Calculated properties

crystal; symmetry; functional; absorption of a small sphere in water (400 to 700 nm) [μm²/μm³]; absorption of a small sphere in water (700 to 1350 nm) [μm²/μm³]
YRhAg2; P4/mmm; r²SCAN; 13; 3.1
calcium lanthanum boride (CaLaB₁₂); #123; r²SCAN; 6.1; 20
Ba₂Ag₃Zn₂ intermetallic; #12; r²SCAN; 26; 5.9
Y₂PdPt₅ intermetallic; #55; r²SCAN; 9.0; 5.6
MnRh₄Ir intermetallic; #65; r²SCAN; 7.5; 2.0
ScRh₄Al₃ intermetallic; #123; r²SCAN; 15; 6.0
NbRh₃Zn₂ intermetallic; #123; r²SCAN; 11; 4.7
Ag2In4Ga; C2/m; r²SCAN; 8.3; 1.9